YInN₂ in No. 33 by HSE06 with spin-orbit coupling where it matters, over all directions → electron band mass 0.38 mₑ
Mg₂CdO₃ in No. 164 by HSE06 with spin-orbit coupling where it matters, over all directions → electron band mass 0.33 mₑ
In₄Sb₂Se₉ in No. 11 by r2SCAN, over all directions → electron band mass 0.32 mₑ
Ca₂InAsN₄ in No. 31 by r2SCAN → electron band mass 0.24 mₑ
InGaSe₃ in No. 169 by r2SCAN+rVV10, without spin-orbit coupling, over all directions → electron band mass 0.17 mₑ
BiIn₈Ga₁₆Al₇O₄₈ in No. 5 by r2SCAN, without spin-orbit coupling, over all directions → electron band mass 0.39 mₑ
TlPaO₃ in No. 221 by HSE06 with spin-orbit coupling where it matters, over all directions → electron band mass 1.37 mₑ
tetradymite Bi₂Te₂S by r2SCAN, over all directions → electron band mass 0.12 mₑ
CdAlAsSe in No. 29 by r2SCAN, without spin-orbit coupling, over all directions → electron band mass 0.14 mₑ
Ga2GeS in I-42d by r2SCAN, without spin-orbit coupling, over all directions → electron band mass 0.09 mₑ
Zn₂SnS₄ in No. 82 by r2SCAN → electron band mass 0.26 mₑ
2H-CdI2 in P-3m1 by r2SCAN+rVV10 → electron band mass 0.54 mₑ